DFT results

A neutral Cu monovacancy in TiCuSrH6 (space group No. 216) (36-atom cell) was studied in r²SCAN, where its near-Fermi-level density of states (DOS, window half-width ≈ 0.4 eV) equals 0.516 states/eV per atom, its spin polarization P close to the Fermi level equals 81.15 %, its total magnetization of the cell equals 2.919 Bohr magnetons and its maximum site-projected spin moment equals 0.598 Bohr magnetons.

Within HSE06, Zr incorporated on the Ba sublattice (9-fold site) in AuCaBa2 (space group No. 99) (1 in 16) is found to have a near-Fermi-level density of states (DOS, window half-width ≈ 0.4 eV) of 0.832 states/eV per atom.

Within LDA, As substituting for Sn in Ti2NbSn (space group P42/mmc) (1 in 8) (remark: doubtful: it includes the strain energy of another functional's geometry) is found to have a ΔE_sub of -0.82 eV.

Ca incorporated on the Sr sublattice in PtSrAs (space group No. 109) (1 in 10) was studied in PBEsol, where its near-Fermi-level density of states (DOS, window half-width ≈ 0.4 eV) equals 0.405 states/eV per atom.

Au4Sn2Bi3 (space group C2/m) was studied in MS-B86bl, where its near-Fermi-level density of states (DOS, window half-width ≈ 0.2 eV) equals 0.470 states/eV per atom.

The (110) surface of La4Ag3Cu (space group P4/mmm) (7.8 Å film) was studied in r²SCAN, where its surface energy per unit area equals 0.84 J m⁻².

Within r²SCAN, Nb incorporated on the Zr sublattice in GaZr2Sb3 (space group No. 115) (1 in 8) is found to have an a-axis lattice constant of 3.916 Å, a length of lattice vector c of 8.724 Å, a mean dopant–neighbour distance over the 9 closest atoms of 2.951 Å and a volume change per atom of -1.292 %.

A neutral Rh-on-Pt antisite defect in PtRhFe4 (space group No. 216) (24-atom cell) was studied in PBEsol, where its near-Fermi-level density of states (DOS, window half-width ≈ 0.4 eV) equals 1.175 states/eV per atom, its spin polarization P close to the Fermi level equals 33.57 %, its total magnetization of the cell equals 37.48 Bohr magnetons and its maximum site-projected spin moment equals 2.123 Bohr magnetons.